GaInAsN (P3m1, No. 156) by DFT (PBEsol) → bulk elastic modulus 82 GPa
TiWAl (I4mm, No. 107) by DFT (PBEsol) → bulk elastic modulus 169 GPa